Relaxed structures from a DFT study of Co on Al's site at the threading mixed (a+c) dislocation in AlN (P63mc)

They can include metastable forms and reference structures, such as a clean host or a free molecule. Learned potentials proposed many of the starting structures, and made any amorphous part.

The defect in the dipole's cell (Al335CoN336, charge -1, net moment 3 μB), relaxed in r2SCAN:
672
Lattice="18.421 -18.8895 1.8583 18.7425 18.8895 -2.6399 0 0 9.9566" pbc="T T T"
N 16.709 11.739 -1.48
N 22.891 11.659 -1.549
Al 27.494 7.229 -1.398
N 19.828 11.704 -1.433
N 15.367 14.492 -1.399
Al 25.939 9.852 -1.265
N 18.471 14.433 -1.256
N 21.554 14.381 -1.287
Al 13.5 9.959 -1.163
Al 24.436 7.21 -1.077
Al 26.072 4.579 -1.038
Al 15.111 7.212 -1.004
Al 22.872 9.875 -1.001
Al 24.458 12.521 -1.02
Al 15.14 12.688 -0.95
N 20.385 17.105 -0.982
N 17.302 17.175 -0.971
Al 18.259 7.22 -0.888
Al 21.366 7.206 -0.911
Al 16.653 9.929 -0.949
Al 19.782 9.903 -0.897
Al 27.886 2.024 -0.771
Al 16.835 4.519 -0.799
Al 19.959 4.522 -0.769
Al 23.038 4.522 -0.839
Al 18.29 12.615 -0.807
Al 21.399 12.575 -0.828
Al 31.384 1.251 -0.695
Al 24.844 1.851 -0.671
Al 34.472 0.972 -0.641
Al 18.681 1.821 -0.576
Al 21.768 1.821 -0.6
Al 16.932 15.345 -0.62
Al 20.059 15.29 -0.585
Al 29.573 -0.505 -0.527
Al 23.588 -0.878 -0.38
Al 26.657 -0.805 -0.391
N 31.871 4.663 -0.284
Al 18.892 18.013 -0.28
Al 25.444 -3.566 -0.112
Al 9.438 0.453 -0.073
Al 33.416 3.698 -0.087
N 7.096 4.415 -0.016
Al 28.616 -3.478 0.084
Al 6.546 0.776 0.052
Al 3.486 0.866 0.059
Al 27.191 -6.245 0.172
Al 13.18 -3.684 0.241
N 8.838 7.101 0.301
Al 5.429 3.537 0.387
N 29.02 4.605 0.358
Al 30.344 -6.114 0.519
N 10.377 4.27 0.481
N 27.452 7.237 0.481
N 10.411 9.92 0.451
N 8.718 -4.671 0.637
Al 8.62 3.435 0.601
N 11.968 7.118 0.65
N 25.903 9.875 0.619
Al 11.77 -6.378 0.717
Al 7.198 6.21 0.7
N 7.172 -7.279 0.795
Al 30.588 3.774 0.776
N 26.059 4.558 0.842
N 24.418 7.21 0.81
N 13.525 9.951 0.755
N 32.661 -1.47 0.947
Al 29.033 6.372 0.9
N 15.128 7.195 0.909
N 22.852 9.889 0.891
N 24.414 12.558 0.867
Al 10.259 -9.026 0.986
Al 10.273 -3.884 1.007
N 13.679 4.412 0.963
Al 10.367 6.129 1.041
N 18.27 7.211 1.016
N 21.367 7.203 0.985
Al 27.477 8.996 1.047
N 16.665 9.93 0.958
N 19.78 9.908 1.002
N 15.16 12.692 0.964
Co 32.125 -3.433 1.051
N 27.923 1.95 1.115
N 16.855 4.497 1.109
N 19.975 4.508 1.132
N 23.046 4.509 1.053
N 18.288 12.628 1.097
N 21.374 12.599 1.068
Al 8.744 -6.42 1.208
N 5.818 -4.577 1.165
N 31.363 1.498 1.193
N 24.864 1.825 1.228
Al 11.943 8.982 1.188
N 29.555 -0.521 1.347
N 34.49 1.068 1.266
N 12.501 1.611 1.33
N 15.607 1.763 1.316
N 18.702 1.802 1.326
N 21.788 1.803 1.301
Al 25.988 6.343 1.316
Al 13.527 11.8 1.342
N 20.023 15.325 1.316
N 16.929 15.377 1.292
Al 27.633 3.741 1.398
Al 13.558 6.263 1.415
Al 24.409 8.984 1.374
N 7.792 -1.971 1.498
N 20.524 -0.907 1.536
N 23.605 -0.899 1.519
N 26.664 -0.833 1.504
Al 12.162 3.441 1.54
Al 22.93 6.307 1.547
Al 15.076 9.032 1.453
Al 22.907 11.654 1.539
N 4.721 -1.836 1.601
N 11.317 -1.334 1.634
N 14.352 -0.996 1.639
N 17.44 -0.918 1.573
Al 34.262 -0.774 1.622
Al 24.619 3.633 1.645
Al 16.714 6.32 1.595
Al 19.839 6.315 1.634
Al 18.219 9.02 1.578
Al 21.33 8.993 1.552
Al 16.687 11.742 1.583
Al 19.822 11.694 1.644
N 18.86 18.059 1.619
N 22.323 -14.387 1.711
N 19.206 -14.338 1.73
Al 7.379 -3.752 1.729
N 22.342 -3.617 1.736
Al 15.323 3.585 1.718
Al 15.273 14.495 1.681
N 19.245 -3.613 1.759
N 25.469 -3.591 1.796
Al 31.317 -0.498 1.756
N 9.412 0.484 1.79
Al 18.452 3.616 1.777
Al 21.551 3.613 1.755
N 33.388 3.803 1.788
Al 18.44 14.404 1.812
Al 21.538 14.359 1.796
Al 18.827 -17.98 1.943
N 16.155 -14.269 1.892
N 20.934 -11.685 1.876
N 24.081 -11.735 1.931
N 22.552 -9.019 1.937
N 20.941 -6.316 1.88
N 24.067 -6.32 1.915
N 16.176 -3.634 1.87
N 6.557 0.816 1.942
Al 23.373 0.918 1.94
Al 26.466 0.994 1.879
Al 29.541 1.351 1.912
N 17.838 -11.643 1.98
N 19.433 -8.99 1.965
N 17.846 -6.307 1.968
Al 4.386 -3.645 1.977
N 28.643 -3.458 1.981
Al 14.128 0.835 2.012
N 3.508 0.898 1.958
Al 17.198 0.899 1.994
Al 20.283 0.908 1.977
Al 33.022 2.024 2.035
N 16.346 -8.979 2.14
N 25.697 -9.026 2.054
N 27.22 -6.258 2.084
N 13.155 -3.76 2.108
Al 17.282 17.13 2.103
Al 20.357 17.075 2.094
Al 20.729 -15.298 2.214
N 14.781 -6.342 2.194
Al 19.02 -1.801 2.213
Al 22.106 -1.8 2.186
Al 25.199 -1.763 2.194
Al 28.295 -1.632 2.186
Al 11.172 0.522 2.177
Al 17.661 -15.263 2.298
N 14.77 -11.611 2.261
Al 15.948 -1.824 2.288
Al 9.481 -1.482 2.332
Al 6.337 -1.02 2.277
Al 3.233 -0.925 2.33
N 5.452 3.572 2.294
Al 22.476 -12.617 2.426
Al 20.818 -4.506 2.381
Al 23.937 -4.496 2.4
Al 12.898 -1.97 2.399
Al 19.375 -12.582 2.455
Al 20.987 -9.902 2.516
N 13.271 -8.976 2.46
Al 19.409 -7.198 2.53
Al 22.512 -7.21 2.496
N 30.418 -6.122 2.452
Al 17.744 -4.505 2.459
Al 27.121 -4.406 2.535
N 8.633 3.436 2.49
Al 17.904 -9.879 2.626
Al 24.11 -9.927 2.555
Al 25.656 -7.19 2.595
N 11.719 -6.347 2.596
Al 8.188 1.594 2.648
N 30.426 3.74 2.557
N 7.225 6.225 2.609
Al 16.321 -12.539 2.652
N 11.732 -11.605 2.682
Al 27.253 -9.94 2.746
Al 16.348 -7.203 2.701
Al 14.721 -4.552 2.66
Al 5.105 1.742 2.653
Al 2.02 1.802 2.657
Al 28.813 -7.104 2.846
N 10.149 -3.667 2.777
Al 31.965 4.63 2.836
N 28.958 6.368 2.781
Al 14.843 -9.86 2.89
N 10.21 -9.001 2.866
N 27.425 8.981 2.932
Al 13.3 -7.213 3.02
Al 30.51 -4.266 3.042
Al 7.098 4.376 3.046
N 10.421 6.125 2.963
Al 13.297 -12.503 3.053
N 8.692 -6.367 3.087
Al 11.707 -4.559 3.11
N 32.21 -3.353 3.083
N 11.976 8.961 3.105
N 25.93 6.315 3.203
Al 11.792 -9.864 3.278
N 27.523 3.676 3.264
N 13.586 6.243 3.326
N 24.371 8.969 3.263
N 13.552 11.791 3.258
N 12.144 3.449 3.433
N 22.889 6.283 3.442
Al 8.809 7.091 3.361
N 15.097 9.021 3.364
N 21.313 8.985 3.449
N 22.892 11.659 3.429
Al 10.265 -7.254 3.458
N 34.243 -0.734 3.511
N 24.551 3.594 3.538
Al 29.091 4.625 3.465
N 16.712 6.302 3.501
N 19.816 6.296 3.535
N 18.221 9.014 3.481
Al 10.382 9.915 3.51
N 16.711 11.745 3.493
N 19.83 11.702 3.544
N 7.284 -3.669 3.595
N 31.304 -0.487 3.619
N 15.302 3.562 3.624
Al 10.422 4.301 3.566
Al 27.49 7.235 3.58
N 15.325 14.507 3.607
N 18.418 3.59 3.681
N 21.503 3.582 3.654
Al 11.951 7.133 3.71
Al 25.938 9.854 3.713
N 18.471 14.425 3.718
N 21.555 14.38 3.692
N 18.847 -17.94 3.845
Al 8.836 -4.63 3.754
N 23.323 0.88 3.842
N 26.42 0.952 3.781
N 29.515 1.322 3.8
Al 13.502 9.954 3.818
Al 7.22 -7.263 3.891
N 4.326 -3.601 3.869
N 14.102 0.8 3.908
N 17.163 0.865 3.893
N 20.239 0.874 3.878
N 33.021 2.065 3.916
Al 26.069 4.58 3.941
Al 24.434 7.21 3.902
Al 32.638 -1.636 3.955
Al 13.656 4.457 4.024
Al 15.112 7.211 3.974
Al 16.654 9.93 4.028
Al 22.872 9.875 3.977
Al 24.458 12.521 3.958
Al 15.142 12.668 4.028
N 20.384 17.102 3.997
N 17.302 17.162 4.006
N 20.748 -15.268 4.116
N 18.979 -1.834 4.112
N 22.066 -1.832 4.087
N 25.164 -1.8 4.096
N 28.257 -1.685 4.085
N 11.155 0.552 4.053
Al 23.037 4.522 4.139
Al 18.259 7.22 4.09
Al 21.366 7.206 4.067
Al 19.783 9.901 4.081
Al 21.4 12.574 4.15
N 17.67 -15.218 4.193
N 15.907 -1.862 4.184
N 9.426 -1.38 4.234
N 6.283 -0.966 4.179
N 3.186 -0.878 4.231
Al 27.882 2.032 4.213
Al 16.835 4.519 4.18
Al 19.958 4.522 4.21
Al 18.295 12.609 4.173
N 22.488 -12.594 4.328
Al 5.831 -4.6 4.262
N 20.786 -4.528 4.281
N 23.916 -4.519 4.307
N 12.88 -2.024 4.278
Al 34.483 0.99 4.336
Al 31.391 1.268 4.307
Al 24.844 1.851 4.307
N 19.376 -12.558 4.352
N 20.981 -9.893 4.415
N 19.384 -7.206 4.426
N 22.5 -7.217 4.4
N 17.701 -4.532 4.353
Al 12.502 1.678 4.4
Al 15.591 1.795 4.39
Al 18.682 1.821 4.402
Al 21.768 1.821 4.379
Al 16.954 15.339 4.366
Al 20.061 15.287 4.394
N 16.308 -12.506 4.537
N 17.884 -9.868 4.518
N 24.117 -9.924 4.463
N 25.657 -7.208 4.508
N 14.66 -4.586 4.545
N 27.104 -4.448 4.451
Al 29.582 -0.493 4.451
N 8.139 1.655 4.539
Al 17.36 -17.029 4.576
N 16.306 -7.213 4.59
Al 7.738 -2.046 4.596
Al 17.425 -0.893 4.65
Al 20.508 -0.889 4.613
Al 23.591 -0.879 4.598
Al 26.665 -0.805 4.587
N 1.982 1.846 4.557
N 5.067 1.789 4.553
N 27.274 -9.958 4.662
Al 4.69 -1.869 4.678
Al 11.288 -1.214 4.729
Al 14.339 -0.952 4.714
N 31.888 4.691 4.702
Al 18.891 18.011 4.699
Al 19.245 -14.37 4.812
Al 22.343 -14.417 4.785
N 14.807 -9.855 4.776
N 28.828 -7.145 4.762
Al 19.235 -3.595 4.838
Al 22.329 -3.599 4.81
N 13.258 -12.485 4.931
N 13.244 -7.236 4.904
N 30.362 -4.306 4.933
Al 25.457 -3.566 4.864
Al 9.438 0.453 4.905
Al 33.419 3.708 4.896
Al 16.214 -14.305 4.986
Al 20.95 -11.698 4.954
Al 24.077 -11.746 5
Al 19.446 -8.987 5.046
Al 22.548 -9.015 5.011
Al 20.937 -6.303 4.958
Al 24.053 -6.304 4.987
N 11.623 -4.636 4.979
Al 16.177 -3.607 4.955
Al 6.547 0.776 5.03
Al 3.489 0.867 5.037
N 7.095 4.414 4.962
Al 17.875 -11.657 5.066
Al 25.679 -9.024 5.121
Al 17.853 -6.294 5.052
Al 28.647 -3.471 5.067
N 11.744 -9.876 5.159
Al 16.376 -8.975 5.229
Al 27.195 -6.244 5.153
Al 13.181 -3.683 5.219
N 10.207 -7.281 5.338
Al 14.803 -6.321 5.287
N 28.987 4.641 5.324
N 8.837 7.098 5.279
Al 14.83 -11.624 5.352
Al 5.429 3.536 5.365
N 10.406 9.91 5.426
Al 30.357 -6.133 5.497
N 10.377 4.269 5.458
N 27.444 7.248 5.461
Al 13.315 -8.986 5.554
N 8.718 -4.67 5.615
Al 8.62 3.434 5.579
N 11.968 7.115 5.628
N 25.9 9.879 5.598
Al 11.77 -6.377 5.695
Al 30.562 3.865 5.719
Al 7.197 6.208 5.678
N 13.523 9.944 5.734
Al 11.789 -11.625 5.78
N 7.172 -7.278 5.772
N 26.057 4.559 5.823
N 24.416 7.211 5.789
N 24.412 12.559 5.846
N 32.637 -1.57 5.872
N 13.679 4.411 5.942
Al 29.023 6.395 5.883
N 15.128 7.194 5.887
N 16.665 9.927 5.935
N 22.851 9.89 5.869
N 15.156 12.67 5.934
Al 10.258 -9.024 5.963
Al 10.273 -3.882 5.985
N 23.046 4.509 6.032
Al 10.366 6.127 6.019
N 18.27 7.211 5.994
N 21.366 7.203 5.963
Al 27.474 9.004 6.028
N 19.779 9.908 5.981
N 21.372 12.599 6.047
N 5.819 -4.577 6.144
Al 32.255 -3.397 6.056
N 27.93 1.954 6.097
N 16.855 4.496 6.088
N 19.975 4.507 6.11
N 18.284 12.626 6.077
Al 8.744 -6.419 6.186
N 34.494 1.039 6.242
N 31.411 1.397 6.204
N 24.867 1.825 6.206
Al 11.941 8.978 6.167
N 29.557 -0.541 6.322
N 12.501 1.61 6.308
N 15.607 1.763 6.294
N 18.702 1.802 6.304
N 21.789 1.803 6.279
Al 25.985 6.345 6.294
Al 13.516 11.793 6.323
N 20.017 15.323 6.294
N 16.915 15.369 6.262
Al 27.631 3.746 6.383
Al 13.558 6.262 6.393
Al 15.076 9.03 6.431
Al 24.408 8.985 6.353
N 17.326 -16.985 6.474
N 7.791 -1.971 6.476
N 20.525 -0.907 6.514
N 23.605 -0.899 6.497
N 26.666 -0.836 6.481
Al 12.161 3.441 6.519
Al 22.929 6.308 6.525
Al 21.329 8.994 6.531
Al 22.906 11.654 6.518
N 4.721 -1.836 6.58
N 11.317 -1.334 6.613
N 14.352 -0.996 6.617
N 17.44 -0.918 6.551
Al 34.251 -0.803 6.584
Al 24.618 3.633 6.624
Al 16.714 6.319 6.574
Al 19.838 6.315 6.613
Al 18.218 9.019 6.557
Al 16.685 11.736 6.568
Al 19.821 11.694 6.624
N 18.85 18.055 6.596
N 22.324 -14.387 6.69
N 19.209 -14.335 6.708
Al 7.379 -3.752 6.707
N 19.245 -3.613 6.738
N 22.343 -3.617 6.714
Al 31.321 -0.528 6.735
Al 15.323 3.585 6.696
Al 21.551 3.613 6.733
Al 15.255 14.466 6.669
N 16.176 -3.634 6.849
N 25.47 -3.592 6.771
N 9.412 0.484 6.768
Al 18.452 3.616 6.755
N 33.395 3.783 6.767
Al 18.431 14.403 6.797
Al 21.534 14.359 6.775
Al 18.831 -17.977 6.921
N 16.158 -14.264 6.872
N 20.935 -11.684 6.854
N 24.081 -11.736 6.909
N 19.434 -8.989 6.943
N 22.551 -9.019 6.915
N 17.846 -6.306 6.947
N 20.941 -6.316 6.858
N 24.066 -6.321 6.893
N 6.557 0.816 6.921
N 3.508 0.897 6.936
Al 23.374 0.918 6.918
Al 26.471 0.993 6.856
Al 29.563 1.353 6.88
N 17.84 -11.641 6.958
N 25.696 -9.028 7.032
Al 4.386 -3.645 6.955
N 28.647 -3.476 6.963
Al 14.128 0.835 6.99
Al 17.199 0.899 6.972
Al 20.284 0.908 6.955
Al 33.034 2.001 7.011
N 16.348 -8.976 7.118
N 27.216 -6.265 7.063
N 13.155 -3.759 7.086
Al 17.269 17.124 7.081
Al 20.352 17.074 7.072
Al 20.731 -15.298 7.192
N 14.775 -11.602 7.237
N 14.782 -6.341 7.172
Al 19.021 -1.801 7.191
Al 22.105 -1.799 7.164
Al 25.198 -1.763 7.172
Al 28.292 -1.638 7.167
Al 11.172 0.522 7.156
Al 17.665 -15.258 7.278
Al 15.949 -1.823 7.266
Al 9.481 -1.482 7.31
Al 6.336 -1.02 7.255
Al 3.232 -0.925 7.309
N 5.452 3.571 7.273
Al 19.377 -12.581 7.434
Al 22.476 -12.617 7.404
N 13.272 -8.973 7.438
N 30.402 -6.161 7.408
Al 17.744 -4.504 7.438
Al 20.818 -4.505 7.359
Al 23.936 -4.496 7.377
Al 12.898 -1.969 7.377
Al 20.987 -9.901 7.494
Al 24.109 -9.928 7.534
Al 19.41 -7.198 7.509
Al 22.511 -7.21 7.475
Al 27.108 -4.413 7.514
N 8.633 3.435 7.469
N 30.425 3.714 7.49
Al 16.322 -12.535 7.629
Al 17.905 -9.878 7.605
Al 25.652 -7.194 7.575
N 11.719 -6.345 7.574
Al 14.722 -4.551 7.639
Al 8.188 1.593 7.626
Al 5.105 1.741 7.632
Al 2.02 1.8 7.635
N 7.224 6.224 7.587
N 11.73 -11.598 7.661
Al 27.25 -9.946 7.724
Al 16.349 -7.201 7.679
N 10.208 -8.998 7.845
Al 28.804 -7.122 7.828
N 10.148 -3.666 7.755
Al 31.966 4.605 7.806
N 28.964 6.356 7.765
Al 14.845 -9.854 7.869
N 32.152 -3.449 7.932
N 10.42 6.124 7.942
N 27.427 8.978 7.912
Al 13.303 -12.48 8.036
Al 13.3 -7.21 7.998
Al 30.4 -4.315 7.994
Al 7.098 4.375 8.025
N 8.691 -6.365 8.065
Al 11.707 -4.558 8.089
N 11.975 8.96 8.084
N 27.531 3.676 8.248
N 25.931 6.314 8.181
N 24.371 8.969 8.242
N 13.541 11.797 8.24
Al 11.792 -9.857 8.256
N 13.586 6.243 8.304
Al 8.809 7.089 8.34
N 15.095 9.021 8.342
Al 10.265 -7.252 8.436
N 12.144 3.449 8.412
N 22.889 6.284 8.42
N 21.312 8.986 8.427
N 34.21 -0.769 8.474
N 24.553 3.594 8.516
Al 10.423 4.3 8.544
Al 29.112 4.605 8.453
N 16.711 6.302 8.479
N 19.816 6.296 8.513
N 18.22 9.013 8.46
Al 10.38 9.912 8.491
N 7.283 -3.668 8.574
N 31.292 -0.535 8.605
N 15.301 3.562 8.603
N 21.503 3.582 8.632
Al 8.835 -4.628 8.732
N 18.418 3.59 8.659
Al 11.951 7.133 8.688
N 18.85 -17.944 8.823
N 4.323 -3.6 8.847
N 23.322 0.881 8.82
N 26.418 0.952 8.758
N 29.514 1.306 8.763
Al 7.218 -7.261 8.87
N 14.101 0.799 8.886
N 17.162 0.865 8.871
N 20.239 0.874 8.856
N 33.019 2.047 8.889
Al 32.619 -1.665 9.027
N 11.154 0.552 9.031
Al 13.657 4.457 9.003
N 20.748 -15.269 9.095
N 18.977 -1.835 9.09
N 22.063 -1.832 9.065
N 25.157 -1.801 9.074
N 28.243 -1.689 9.063
N 17.671 -15.225 9.173
Al 5.829 -4.599 9.241
N 15.907 -1.863 9.162
N 9.425 -1.379 9.212
N 6.282 -0.966 9.158
N 3.182 -0.879 9.209
N 19.375 -12.56 9.331
N 22.487 -12.595 9.307
N 17.7 -4.533 9.332
N 20.783 -4.528 9.259
N 23.908 -4.52 9.284
N 12.879 -2.024 9.257
N 20.98 -9.894 9.394
N 24.116 -9.925 9.442
N 19.382 -7.207 9.405
N 22.498 -7.219 9.379
N 27.072 -4.452 9.425
Al 12.502 1.677 9.378
Al 15.591 1.795 9.369
N 16.306 -12.511 9.515
N 17.883 -9.87 9.497
N 25.652 -7.211 9.487
N 14.659 -4.587 9.523
N 8.138 1.656 9.517
N 1.978 1.845 9.535
N 5.065 1.789 9.531
Al 17.36 -17.04 9.553
N 27.272 -9.962 9.641
N 16.305 -7.215 9.568
Al 7.737 -2.045 9.574
Al 17.424 -0.893 9.628
Al 20.506 -0.888 9.591
N 28.818 -7.159 9.744
Al 4.687 -1.869 9.657
Al 11.287 -1.214 9.707
Al 14.339 -0.953 9.693
Al 19.244 -14.373 9.791
Al 22.343 -14.417 9.764
N 14.806 -9.86 9.756
N 30.243 -4.357 9.831
Al 19.233 -3.595 9.817
Al 22.324 -3.599 9.789
N 13.258 -12.498 9.913
Al 20.949 -11.699 9.932
N 13.243 -7.238 9.882
Al 20.936 -6.303 9.936
Al 16.176 -3.608 9.934
Al 16.215 -14.312 9.964
Al 17.874 -11.659 10.045
Al 24.077 -11.747 9.978
Al 19.445 -8.989 10.025
Al 22.548 -9.016 9.99
Al 17.852 -6.295 10.03
Al 24.051 -6.305 9.965
N 11.623 -4.637 9.957
N 11.745 -9.88 10.138
Al 25.678 -9.025 10.099
Al 16.374 -8.978 10.208
Al 14.829 -11.631 10.334
N 10.207 -7.283 10.316
Al 14.803 -6.322 10.266
Al 13.315 -8.989 10.533
Al 11.792 -11.631 10.761
N 17.318 -16.996 11.45
